Within HSE, Mg on In's site in zinc-blende InP (F-43m) (remark: not checked against measurements) is found to have a max. stable charge state q of 0.00 e and a minimum stable charge state of -1 e.
The Zn(i) defect in 4H-silicon carbide was studied in HSE (remark: a further charge may be stable; a lower state may be missing; this method missed its lab check), where its max. stable charge state q equals 2 e and its minimum stable charge state equals 0.00 e.
The Si(Hf) defect in HfZrO4 (HZO) (P2_1, #4) (an ordered alloy) was studied in r2SCAN with HSE06 band edges (remark: a further charge may be stable), where its max. stable charge state q equals 0.00 e and its minimum stable charge state equals -2 e.
Within HSE, the Ni(Ga) defect in alpha-gallium oxide (remark: a charge may not be stable; the carriers may be the host's own; this method missed its lab check) is found to have a max. stable charge state q of 3 e.
Within HSE, the Br(N) defect in Ta3N5 (tantalum(V) nitride) (Cmcm, #63) (on the 8f site with 3 Ta neighbours at a mean 2.01 Å) (remark: a further charge may be stable) is found to have a max. stable charge state q of 2 e and a minimum stable charge state of 0.00 e.
The Li(i) defect in alpha-germanium telluride (R3m, #160) was studied in HSE (remark: a lower state may be missing; this method missed its lab check), where its max. stable charge state q equals 1 e and its minimum stable charge state equals 0.00 e.
Within DD-RSH-CAM, the Ar(i) defect in 2H-aluminum nitride (remark: the carriers may be the host's own; a lower state may be missing; this method missed its lab check) is found to have a max. stable charge state q of 2 e and a minimum stable charge state of 0.00 e.
Sb on In's site in ZnInGaO4 (R3m) was studied in r2SCAN with HSE06 band edges (remark: a further charge may be stable), where its max. stable charge state q equals 2 e and its minimum stable charge state equals 1 e.
The Ru(Y) defect in cubic yttrium oxide (Ia-3, #206) (on the 8a site with 6 O neighbours at a mean 2.28 Å) was studied in HSE (remark: a further charge may be stable), where its max. stable charge state q equals 2 e.
Within HSE, the C(i) defect in bixbyite dysprosium oxide (remark: a lower state may be missing; a further charge may be stable; this method missed its lab check) is found to have a max. stable charge state q of 4 e and a minimum stable charge state of -2 e.
Interstitial Ni in ferroelectric LiTaO3 (R3c) was studied in r2SCAN with HSE06 band edges (remark: a further charge may be stable; a lower state may be missing), where its max. stable charge state q equals 4 e and its minimum stable charge state equals 0.00 e.
Within DD-RSH-CAM, the Hf(Be) defect in α-beryllium oxide (remark: a further charge may be stable) is found to have a max. stable charge state q of 2 e and a minimum stable charge state of -4 e.
Within DD-RSH-CAM, the Y(Sn) defect in rutile tin dioxide (remark: a lower state may be missing; the carriers may be the host's own; a charge may not be stable; a further charge may be stable; this method missed its lab check) is found to have a max. stable charge state q of 1 e.
Pd on Ge's site in GeSi3 (P-4m2) (an ordered alloy) was studied in r2SCAN with HSE06 band edges (remark: this method missed its lab check), where its max. stable charge state q equals 1 e.
The Ba(Ge) defect in diamond-cubic germanium (Fd-3m, #227) was studied in r2SCAN with HSE06 band edges (remark: a further charge may be stable; this method missed its lab check), where its max. stable charge state q equals 0.00 e.
Within HSE, the I(Ge) defect in zinc-blende GeSi (F-43m, #216) is found to have a max. stable charge state q of 2 e.
Within r2SCAN+rVV10 with HSE06 band edges, the Mg(B) defect in h-boron nitride (remark: this method missed its lab check) is found to have a max. stable charge state q of 1 e and a minimum stable charge state of -1 e.
The B(i) defect in sinoite (disilicon dinitride oxide) was studied in HSE (remark: a lower state may be missing; this method missed its lab check), where its max. stable charge state q equals 3 e.
Within DD-RSH-CAM, the C(i) defect in Al7BN8 (Cm, #8) (an ordered alloy) (remark: a lower state may be missing; this method missed its lab check) is found to have a max. stable charge state q of 4 e and a minimum stable charge state of -2 e.
Within r2SCAN with HSE06 band edges, the Mg(i) defect in B-niobium pentoxide (C2/c, #15) (remark: a lower state may be missing; a further charge may be stable) is found to have a max. stable charge state q of 2 e and a minimum stable charge state of 0.00 e.
The Ca(Si) defect in diamond cubic silicon (Fd-3m, #227) was studied in r2SCAN with HSE06 band edges (remark: a charge may not be stable), where its max. stable charge state q equals 2 e and its minimum stable charge state equals -2 e.
The Au(i) defect in ZrO2 (zirconia) (Pca2_1, #29) was studied in r2SCAN with HSE06 band edges (remark: a lower state may be missing; the carriers may be the host's own; a charge may not be stable; a further charge may be stable), where its max. stable charge state q equals 4 e.
The W(i) defect in As2Se3 (arsenic triselenide) (C2/m, #12) was studied in HSE (remark: a lower state may be missing; a charge may not be stable; a further charge may be stable; this method missed its lab check), where its max. stable charge state q equals 5 e and its minimum stable charge state equals -2 e.
Within r2SCAN with HSE06 band edges, the Bi(Hf) defect in monoclinic hafnium oxide (remark: this method missed its lab check) is found to have a max. stable charge state q of 1 e and a minimum stable charge state of -1 e.
Within r2SCAN with HSE06 band edges, the S(O) defect in rutile titanium dioxide (P4_2/mnm, #136) (remark: a further charge may be stable; a charge may not be stable) is found to have a max. stable charge state q of 6 e and a minimum stable charge state of 0.00 e.
Within r2SCAN+rVV10 with HSE06 band edges, the C(Se) defect in γ-indium monoselenide (R3m, #160) (on the 3a site with 3 In neighbours at a mean 2.65 Å) (remark: a further charge may be stable) is found to have a max. stable charge state q of 0.00 e and a minimum stable charge state of -1 e.
Within r2SCAN with HSE06 band edges, the Sb(Mg) defect in MgO (magnesium oxide) (Fm-3m, #225) is found to have a max. stable charge state q of 3 e and a minimum stable charge state of -1 e.
Within HSE, the Zn(i) defect in CdI2-type hafnium disulfide (remark: a further charge may be stable; a lower state may be missing; this method missed its lab check) is found to have a max. stable charge state q of 2 e and a minimum stable charge state of 0.00 e.
The Zn(i) defect in alpha-silicon nitride (P31c, #159) was studied in DD-RSH-CAM (remark: a lower state may be missing; a further charge may be stable; this method missed its lab check), where its max. stable charge state q equals 2 e.
Within DD-RSH-CAM, the Pt(i) defect in bixbyite indium oxide (remark: a further charge may be stable; a lower state may be missing; this method missed its lab check) is found to have a max. stable charge state q of 4 e and a minimum stable charge state of 0.00 e.
The Ag(i) defect in cubic aluminum arsenide was studied in r2SCAN with HSE06 band edges (remark: a lower state may be missing), where its max. stable charge state q equals 1 e and its minimum stable charge state equals 0.00 e.
Within HSE, the Sc(Ta) defect in B-tantalum pentoxide (remark: a further charge may be stable) is found to have a max. stable charge state q of 0.00 e and a minimum stable charge state of -2 e.